DFT results

Q: What does rev-vdW-DF2 give for *CH2CH + *O → *C2H2 + *OH on Cu(111)?
A: The d_TS(C-H), breaking bond is 1.35 Å, the H···O distance in the TS geometry (bond making) is 1.31 Å, the imaginary frequency of the transition state (magnitude, rigid slab) is 1428 cm-1, the q_ads(TS), net Bader charge is -1.22 e and the ZPE difference between transition state and initial state is -0.15 eV.

Task: estimate the rev-vdW-DF2 result for CH3C(C)C(CH)CH3* dissociation to CH3C(C)C(C)CH3* + H* at the (10-11) surface of ruthenium.
Answer: d_TS(C-H), breaking bond 1.64 Å, imaginary frequency of the transition state (magnitude, rigid slab) 819 cm-1, q_ads(TS), net Bader charge -1.00 e and ZPE difference between transition state and initial state -0.12 eV

Task: estimate the rev-vdW-DF2 result for CH2C(C)O* dissociation to CHC(C)O* + H* at the (111) surface of molybdenum.
Answer: d_TS(C-H), breaking bond 1.59 Å, imaginary frequency of the transition state (magnitude, rigid slab) 954 cm-1, q_ads(TS), net Bader charge -2.25 e and ZPE difference between transition state and initial state -0.18 eV

Q: What does rev-vdW-DF2 give for the reaction CH3CHCH* → CH3CHC* + H* on Co(0001)?
A: The d_TS(C-H), breaking bond is 1.60 Å, the imaginary frequency of the transition state (magnitude, rigid slab) is 722 cm-1, the q_ads(TS), net Bader charge is -0.50 e and the ZPE difference between transition state and initial state is -0.10 eV.

Task: estimate the rev-vdW-DF2 result for the reaction CHNH* → CNH* + H* on Si/Ti-terminated C54-TiSi2(131) (axes a < b < c).
Answer: d_TS(C-H), breaking bond 1.66 Å, imaginary frequency of the transition state (magnitude, rigid slab) 932 cm-1, q_ads(TS), net Bader charge -1.43 e and ZPE difference between transition state and initial state -0.20 eV

Task: estimate the rev-vdW-DF2 result for the elementary step Pt(CH3)* → Pt(CH2)* + H* on the Si-terminated (011) surface of PtSi (axes b < a < c) (remark: the barrier may be too low, as DFT didn't follow the whole path).
Answer: d_TS(C-H), breaking bond 1.67 Å, imaginary frequency of the transition state (magnitude, rigid slab) 822 cm-1, q_ads(TS), net Bader charge -1.06 e and ZPE difference between transition state and initial state -0.11 eV

Q: What does rev-vdW-DF2 give for the reaction Rh(C2H4)2(acac)* → Rh(CH3C(O)CHC(CH2)O)(C2H4)2* + H* on Rh(211) (acac: acetylacetonate)?
A: The d_TS(C-H), breaking bond is 1.45 Å, the imaginary frequency of the transition state (magnitude, rigid slab) is 738 cm-1, the q_ads(TS), net Bader charge is -0.37 e and the ZPE difference between transition state and initial state is -0.12 eV.

Q: What does rev-vdW-DF2 give for the reaction CH3O* → HCHO* + H* on Ir(211)?
A: The d_TS(C-H), breaking bond is 1.51 Å, the imaginary frequency of the transition state (magnitude, rigid slab) is 695 cm-1, the q_ads(TS), net Bader charge is -0.31 e and the ZPE difference between transition state and initial state is -0.15 eV.

Task: estimate the rev-vdW-DF2 result for the reaction CH3C(CH2)CH2* → CH3C(CH)CH2* + H* on N/Ti-terminated TiN(100).
Answer: d_TS(C-H), breaking bond 1.51 Å, imaginary frequency of the transition state (magnitude, rigid slab) 761 cm-1, q_ads(TS), net Bader charge -0.59 e and ZPE difference between transition state and initial state -0.17 eV

Task: estimate the rev-vdW-DF2 result for *CH3CCH2 + *O → *CH3CCH + *OH on W(110) (remark: a lower path, on which other bonds change too, may exist).
Answer: d_TS(C-H), breaking bond 1.47 Å, H···O distance in the TS geometry (bond making) 1.25 Å, imaginary frequency of the transition state (magnitude, rigid slab) 1473 cm-1, q_ads(TS), net Bader charge -1.92 e and ZPE difference between transition state and initial state -0.11 eV